Si(110)/SiO₂ system, Si dangling bond (backed by three Si, a centre of the Pb family) near the interface, 0.9 Å into the Si from interface 1, total charge 0, reaction: Si• + NH3 → Si-NH2 + H
functional: DFT-r2SCAN
remark: one path at one site in one model; the released atom ends up bonded, not free; an end point may not be fully relaxed; not checked against measurements
energy of the final state relative to the neutral dangling bond alone and NH3 in the gas: 0.37 eV